Mo(NH3)P(PF3)2* → Mo(NH3)P(PF3)* + PF3* on the Mo/N-terminated β-Mo2N(001) surface | optB88-vdW//rev-vdW-DF2 (remark: this method puts whole depositions too far uphill) | reaction energy at infinite separation of the adsorbed species: 0.21 eV
surface reaction NH3(ads) → NH2(ads) + H(ads) on Cp-covered Ir(111) (1.9 Cp nm⁻²), 1.61 nm² cell | rev-vdW-DF2 (remark: not checked against measurements; the layer rearranges into a lower form than its reference; the layer has a lower arrangement that the search missed) | reaction energy at infinite separation of the adsorbed species: 0.24 eV
a-Ga-Zn-O (Ga:Zn = 1:2) containing an O_i defect, at a site where it rests at charge 0 as a peroxide ion, with O bonded to Zn at 1.97 Å, Zn at 2.04 Å, Zn at 2.20 Å, and O bonded to Zn at 2.01 Å, Ga at 2.20 Å, Zn at 2.50 Å, Fermi level at the conduction band minimum, against ½O2 | r²SCAN (remark: a learned potential made the glass; not checked against measurements, and a related check on crystals missed; one site in one model) | formation energy of the defect in the -2 charge state: -1.48 eV
hydroxylated (101) face of α-cristobalite SiO2 with 4.9 OH nm⁻² present as single silanols, gain peak (mostly the O-H stretch of weakly hydrogen-bonded OH bonded to Si; the higher in wavenumber of 2 such) in the infrared difference spectrum (after less before, reacting groups only, field normal to the surface, 20 cm-1 line width) of the step O-SiMe3* + BCl3 → O-BCl2* + SiMe3Cl (earlier: SiMe3(NMe2) binds at O-H and loses NMe2 as HNMe2), 1.6 nm² cell | r2SCAN+rVV10 (remark: not checked against measurements; the product may have lower forms) | IR intensity gain per cell, expressed as a single line of equal peak height: 50 km/mol
reaction of the HF2⁻ anion with Si(OH)F2–GeH3 (model compound for SiGe) that cleaves the Si–Ge linkage in water, 3 further explicit waters, etchant at 1 mol/L, associative path | ωB97M-V/SMD//B3LYP-D4 (remark: this method missed its lab check; ωB97M-V's barriers for Ge and SiGe are far above those from measured etch rates) | electronic part (gas phase) of the Gibbs activation barrier at 25 °C: 52.0 kJ/mol | continuum solvation term of the activation Gibbs energy ΔG‡ at 25 °C: -7.1 kJ/mol | vibrational zero-point term in the activation Gibbs energy at T = 25 °C: -4.6 kJ/mol | thermal enthalpy term ΔH‡_therm of the Gibbs energy of activation at 25 °C: -3.6 kJ/mol | entropic barrier −TΔS‡ at 25 °C: 6.1 kJ/mol
gaseous GeH3(hmds)⁻, doublet, anion of: (bis(trimethylsilyl)amino)germane | ωB97X-D3(BJ) (remark: the ion is at best metastable) | maximum Hirshfeld spin population on a single terminal H atom bonded to the central Ge: 0.17 | Hirshfeld spin population on the bis(trimethylsilyl)amido ligand: 0.28
m-HfO2, Ta-for-Hf substitution paired with a Si-for-Hf substitution, charge +1, atom: O with 1 Si at 1.70 Å and 3 Hf at 2.37 to 2.79 Å, 1.7 Å from the defect | r2SCAN ΔSCF (remark: such values missed their lab check) | O 1s binding energy shift with respect to the corresponding site in the pristine bulk: 0.57 eV | O 1s core-level shift with respect to the site-averaged pristine bulk value: 0.82 eV | initial-state term of ΔEB(O 1s) (defective minus perfect crystal, same site): 0.45 eV | final-state relaxation contribution to the O 1s BE shift from the perfect-lattice value at the same site: 0.12 eV
amorphous In-Zn-O with In:Zn = 2:1, In atom (bonded to 5 O; 2.98 Å from the defect) at interstitial H (charge -1; as H on metal; nearest metals In at 1.9 Å, In at 2.0 Å, In at 2.2 Å, In at 3.0 Å and Zn at 3.3 Å) | r²SCAN (remark: not checked against measurements; a learned potential made the glass; usually not the lowest form at this charge; includes a lasting rearrangement of the glass; without the cell's charged background, about 0.2 eV higher per unit of positive charge; with the core hole its sign may differ) | In 1s binding energy shift without final-state effects, relative to the In average in the defect-free film: 0.11 eV | initial-state chemical shift of the In 1s XPS binding energy from the same atom's defect-free value: 0.00 eV
the reaction TaF* → Ta* + F* on Si-terminated TaSi2(10-12) precovered with 2.6 SiCl per nm², 1.53 nm² cell | harmonic transition-state theory on RPBE//rev-vdW-DF2 | log10(kf/s⁻¹) at 200 °C: -5.7 | log10(kf/s⁻¹) at 300 °C: -2.6 | log10(kf/s⁻¹) at 400 °C: -0.4 | log10 of the site-normalized backward rate constant in s⁻¹ at unit coverages, 300 °C: 10.2
reaction Ru(C2H5)Cp(CO)2* → RuCp(CO)2* + C2H5* on Ru(10-15) precovered with 8.9 CO per nm², 1.69 nm² cell | optB88-vdW//rev-vdW-DF2 (remark: the same calculation in rev-vdW-DF2 missed its lab check on clean surfaces' barriers; the barrier may be far too high, as the path may not begin at the reactant's lowest pose; it binds differently on the clean surface) | ΔΔE_TS (covered − clean, each vs. gas phase): 1.10 eV
sapphire (Al2O3), Rh interstitial defect, charge 0, spin 1/2, about C1 symmetry, nucleus: Al with 5 O at 1.78 to 2.20 Å and 1 Rh at 2.16 Å, 2.16 Å from the atom with the most spin | HSE | e²qQ/h of ²⁷Al: -16.0 MHz | asymmetry parameter of the electric-field-gradient (EFG) tensor: 0.10 | integrated spin magnetization in the atom's Voronoi volume: -0.021 electrons | s contribution to the site's PAW-sphere spin magnetisation: -0.007 electrons | atomic p spin population ρp (PAW sphere): -0.007 electrons | d contribution to the site's PAW-sphere spin magnetisation: -0.002 electrons
pristine β-Ga2O3(010), C atom (in C2H5Zn; bonded to 2 H, C and Zn) of reacted ZnEt2 (split into C2H5Zn (on Ga and O) and C2H5 (on Ga)), coverage 0.73 per nm² | HSE06 ΔSCF on r2SCAN+rVV10 geometries (remark: its lab check passed, but had no case like this; the surface is metastable, as it has a lower form; other products may be lower) | EB(C 1s) (adsorbate-free surface E_vac = 0, calibrated to one experimental line): 290.77 eV
[Bi(C2H3O2)2(H2O)5]⁺ dissolved in water, distorted dodecahedral, singlet, ligand bound by 3 carboxyl O; ligand, in any protonation state: acetate | B3LYP-D4/C-PCM with no outer waters | O–H distance for the bond involving the most positive hydrogen atom: 0.972 Å | zero-point vibrational energy: 580.9 kJ/mol | CN(Bi): 8
wurtzite ZnO (P63mc), N on O's site, charge +1, 2 unpaired electrons, no free-carrier scattering, 1e20 defects/cm³, averaged over directions | HSE06 (partly with r2SCAN force constants) + T-matrix and Boltzmann transport (remark: the same calculation in r2SCAN missed its lab check on dopants that give free carriers; the defect's scattering is probably a little low; leaves out scattering by the defect's spin or reorientation; from a small supercell, whose images affect the defect strongly) | lattice thermal conductivity reduction at 300 K: 54 % | additional thermal resistivity at 300 K: 22 m K/kW
zinc-blende GaP (F-43m), P on Ga's site, charge +1, spin 1/2, about C3v symmetry, nucleus: Ga with 4 P at 2.34 to 2.36 Å, 2.34 Å from the atom with the most spin, mean of 3 alike | PBEsol on HSE06 geometries (remark: the isotropic part lacks core polarization) | A_iso(⁶⁹Ga): -18.5 MHz | ⁶⁹Ga anisotropic hyperfine parameter b (A∥ = a + 2b): 1.52 MHz
Ca-doped InP (F-43m, 3.1×10²⁰ cm⁻³, 1.56% of In sites substituted), periodic array of neutral dopants, at the undoped r2SCAN+rVV10 lattice, no spin-orbit coupling | LAK on r2SCAN geometries (remark: the same calculation in HSE06 missed its lab check) | rigid-band blue shift of the absorption edge of the undoped host at the same hole density: 0.209 eV | rigid-band optical mass of the undoped host at the same hole density: 0.537 m_e | unscreened ħω_p (undoped host, rigid bands, same hole concentration): 0.887 eV
4H-SiC (P63mc), Cl on C's site next to vanadium (V, which isn't a vacancy) on Si's site, 4H polytype, charge 0, spin 1, on the quasi-cubic site of C and the quasi-cubic site of Si, about Cs symmetry, nucleus: Si with 4 C at 1.84 to 1.90 Å, 3.17 Å from the atom with the most spin, mean of 2 alike | r2SCAN on HSE06 geometries (remark: the isotropic part lacks core polarization) | Fermi-contact hyperfine coupling a for silicon-29: -8.04 MHz | b(²⁹Si) (A∥ = a + 2b): -0.61 MHz
BP (F-43m) with Si on 3.12% of the P sites (1.3×10²¹ cm⁻³), periodic array of neutral dopants, at the undoped r2SCAN lattice, no spin-orbit coupling | HSE06 on r2SCAN geometries (remark: not checked against measurements) | energy shift of the top of the valence band on doping, with the cores of the host atoms lined up: 0.202 eV | fraction of spectral weight preserved at the valence band edge: 95 % | Si-projected weight of the valence-band edge: 3.5 % | doping-induced conduction band edge shift (aligned at the host cores): 0.070 eV | CBM spectral weight: 99 % | Si-projected weight of the conduction-band edge: 1.0 %
amorphous In-Ga-O with In:Ga = 2:1, O atom (bonded to 3 In and 1 Ga; 2.54 Å from the defect) at an O vacancy holding two H (charge 0; as two H on metals; the missing O was bonded to 2 In and 1 Ga; nearest metals Ga at 1.9 Å, In at 2.0 Å, In at 2.1 Å, In at 3.4 Å and In at 3.8 Å) | LAK on r2SCAN geometries (remark: such values missed their lab check; a learned potential made the glass; the structure isn't a minimum in HSE06; includes a lasting rearrangement of the glass) | electric quadrupole coupling constant C_Q of the O-17 nucleus: -2.08 MHz
Co/Si-terminated (110) face of CoSi2 with one niobium atom substituted at a top-layer cobalt site | BEEF-vdW on rescaled rev-vdW-DF2 geometries (remark: the same calculation in rev-vdW-DF2 missed its lab check on pure metals) | substitution energy ΔE_sub (Nb source: solid Nb, Co sink: bulk ferromagnetic Co): 1.00 eV
nickel silicide Ni3Si (Pm-3m, no. 221), Br interstitial defect, Br takes a site of Si and pushes that atom out, under 1 bar each of HBr and H2, if no compound forms | PBEsol on rescaled r2SCAN geometries (remark: not checked against measurements; the small cell strains the interstitial, raising its energy) | log10 of the equilibrium concentration of dissolved Br in atoms per host atom at 100 °C: -111.1 | log10 of the equilibrium concentration of dissolved Br in atoms per host atom at 400 °C: -63.4 | log10 of the equilibrium concentration of dissolved Br in atoms per host atom at 800 °C: -41.2
LiF(100), ligand transfer F* + SiCl2(CH3)2 → Cl* + SiFCl(CH3)2, which hands Cl to a top Li atom (originally bonded to 5 F), 1.18 nm² cell | rev-vdW-DF2//r2SCAN+rVV10 (remark: not checked against measurements) | reactant adsorption energy before reaction (negative means binding): -0.31 eV | energy of the adsorbed products relative to the separated reactants, before desorption: 0.46 eV | ΔEr between separated reactants and separated products, surface in its lowest-lying structure found: -0.06 eV
amorphous Ga-Zn-O with Ga:Zn = 2:1, O atom (bonded to 2 Ga and 1 Zn; 3.63 Å from the defect) at an O vacancy holding one H (charge -1; as H on metal; the missing O was bonded to 3 Ga; nearest metals Ga at 1.7 Å, Ga at 1.8 Å, Ga at 2.2 Å, Zn at 2.9 Å and Ga at 3.1 Å) | r²SCAN (remark: not checked against measurements; a learned potential made the glass; metals trap two of the electrons; without the cell's charged background, about 0.2 eV higher per unit of positive charge; with the core hole its sign may differ) | O 1s binding energy shift without final-state effects, relative to the O average in the defect-free film: 0.06 eV | initial-state chemical shift of the O 1s XPS binding energy from the same atom's defect-free value: 0.04 eV
single niobium adatom at the B-type step edge, with its triangular microfacet, on copper (111) | transition-state theory on RPBE with r2SCAN+rVV10's prefactor (remark: the same calculation in r2SCAN+rVV10 missed its lab check on barriers; the adatom is metastable, as it's lower once it enters or rearranges the surface; functionals disagree on its spin) | k_hop,down per path (T = 25 °C): 0.049 s⁻¹ | k_hop,down per path (T = 100 °C): 27 s⁻¹ | k_hop,down per path (T = 250 °C): 34000 s⁻¹ | k_hop,down per path (T = 400 °C): 1.8e+06 s⁻¹
Al4Sb3As (P-43m, no. 215), C interstitial defect, an ordered alloy | DD-RSH-CAM (remark: the guest may have taken a host atom's site) | d_min(C–Al), q = +2: 2.03 Å
polar orthorhombic (Pca21) HfO2 with S on 1.56% of the anion sites, stress-free, Hf32O63S cell, uniform polarization reversal through the tetragonal structure | r2SCAN+rVV10 (remark: not checked against measurements; the tetragonal structure is no minimum here, so the path may pass by others) | energy barrier for polarization reversal: 100.8 meV per formula unit | ΔE(reversed − initial), same dopant site occupancy: 0.1 meV per formula unit | spontaneous polarization Ps (half the switched charge along c): 55.9 μC cm⁻²
Al2SbAs (P-4m2, no. 115), C-for-Sb substitution, an ordered alloy, in the growth that favours it most, with chemical potentials relative to the elements of 0 eV for C and -0.09 eV for Sb | r2SCAN+rVV10 with HSE06 band edges + a hydrogenic model with r2SCAN's band mass (remark: not checked against measurements) | defect formation energy of the 0 charge state for EF at the valence band edge: 1.88 eV
third transition state in the aqueous cleavage of the Si-Si bond of Si(SiH3)(SnH3)(OH)-SiH3 (a cluster model of SiGeSn) by HF2⁻, 3 further explicit waters, etchant at 1 mol/L, associative path; at this point: H transfer | ωB97M-V/SMD//B3LYP-D4 | intrinsic atomic orbital (IAO) charge on the Si center: 1.04 e | IAO charge q(Si) of the leaving atom: -0.15 e
gaseous BMe2(acac)⁻, doublet, anion of: (acetylacetonato)dimethylborane | ωB97X-D3(BJ) | Hirshfeld spin population on the acac ligand: 0.97
NH3-promoted Si–N hydrolysis of the silicon nitride model cluster Si(NH2)2(OH)-NH2 in water, 3 further explicit waters, etchant at 1 mol/L, direct path with no adduct | ωB97M-V/SMD//B3LYP-D4 (remark: this method missed its lab check) | reactant-complex free energy at 25 °C, referenced to the free reactants: 18.9 kJ/mol | Gibbs free energy of the transition state (Si–O formation, Si–N cleavage and H transfer) relative to the separated reactants at 25 °C: 58.9 kJ/mol | G(product complex) − G(separated reactants) at 25 °C: -33.8 kJ/mol
protolytic elimination of HCl from W(NH2)2Cl4 + NH3 to form W(NH2)3Cl3 in the gas phase | transition-state theory with Eckart tunneling on r2SCAN-D4//ωB97X-D3(BJ) (remark: the same calculation in ωB97M-V missed its lab check on rates) | log10 of the high-pressure-limit rate constant (cm³ molecule⁻¹ s⁻¹) at 100 °C: -17.2 | log10 of the high-pressure-limit rate constant (cm³ molecule⁻¹ s⁻¹) at 200 °C: -16.5 | log10 of the high-pressure-limit rate constant (cm³ molecule⁻¹ s⁻¹) at 300 °C: -16.0 | log10 of the high-pressure-limit rate constant (cm³ molecule⁻¹ s⁻¹) at 400 °C: -15.6
product complex of the gas-phase reaction Hf(MeCp)2(CH3)2 + Si(NH2)4 → Hf(MeCp)(CH3)2(NH2) + Si(NH2)3(cyclo[C(CH3)CHCHCHCH]), singlet; second reactant: a molecular model of an amino group; surface modeled: silicon nitride | ωB97M-V//ωB97X-D3(BJ) (remark: not checked against measurements) | H − H(separated reactants) at 298 K: 81.9 kJ/mol